| compound | space group | method | result |
|---|---|---|---|
| monoclinic C1 Cl1 Y1 | C2/m | r2SCAN+rVV10 | transparency bandwidth above the lowest plasmon energy 0.00 eV; chroma √(a*² + b*²) 18; CIE a* -2; b* 17; minimum plasma frequency over polarization directions 0.38 eV; flat-surface solar absorptance 52 % |
| ScAlO3 | R3c | PBEsol, of the electrons alone | refr. index 2.057; Δn 0.063 |
| BiSBr | C2/m | r2SCAN+rVV10 | minimum optical phonon frequency at q = 0 42 1/cm; highest phonon frequency at Γ with the non-analytical term correction 305 1/cm; mean polar phonon frequency 57 1/cm |
| orthorhombic zinc dihydroxide (Zn(OH)₂) | Cmc2₁ | r2SCAN+D4 | magnetic moment 0.0 μB per atom |
| rhombohedral In2 Pd1 Te3 | R3̄m | r2SCAN with the coupling to phonons | Sommerfeld constant γ from r2SCAN 13.21 mJ/(mol K²) |
| tetragonal La1 Ni4 P4 Sr1 | P4/mmm | DFT (r2SCAN) | shear modulus 46 GPa; Young's modulus 118 GPa |
| trigonal Br2 C1 Y2 | P3̄m1 | optB86b-vdW | mean atomic volume 24 A^3/atom |
| rhombohedral F6 Fe1 Li2 Tl1 | R3̄ | r2SCAN+U | heat of formation -2.7 eV atom⁻¹ |